First-principles data

When HgCd2S2Te (P3m1) is calculated with PBEsol, the lattice constant a is 4.286 Å and the lattice constant c is 10.55 Å.